1. CoNiCu2 (space group P3m1), -2% biaxial strain in the (0001) plane: EAM (force field) energy relative to the unstrained cell 10.35 meV/atom, mean in-plane stress, positive in tension -7.569 GPa
2. TiO2 (space group Pnma), +4.5% biaxial strain in the (010) plane, other dimensions held: PBEsol energy relative to the unstrained cell 48.12 meV/atom, mean in-plane stress, positive in tension 10.16 GPa
3. WC (tungsten monocarbide) (space group F-43m, no. 216): PET-OMat-S (machine-learned potential) elastic constant C11 280.4 GPa, elastic constant C12 248.7 GPa, elastic constant C44 -36.51 GPa
4. ordered Al0.5In0.5CuO2 (space group P-3m1, no. 164), -0.8% biaxial strain in the (0001) plane: HSE06 calculated smallest direct gap 3.370 eV
5. ordered LaCl1.5Br1.5 (space group P-6, no. 174): PBEsol bulk modulus 34 GPa
6. Os4LaSb12 (space group Im-3, no. 204), at 6 GPa: r2SCAN lattice constant a 9.216 Å, density 10.02 g/cm³, mean distance to the nearest neighbour 2.652 Å, shortest distance from Os to its first shell of neighbours 2.601 Å, longest distance from Os to its first shell of neighbours 2.601 Å, change in volume -4.760 %; vs experiment: Os4LaSb12 (filled skutterudite, Im-3) at ambient pressure: a = 9.303 Å
7. SbVC2, two-dimensional crystal, +2.4% biaxial strain in its plane: r2SCAN calculated smallest direct gap 1.405 eV
8. ordered Ge0.25Si0.75 (space group C2/m, no. 12), +0.75% uniaxial strain along [100]: GFN1-xTB (tight binding) volume 23 Å³ per atom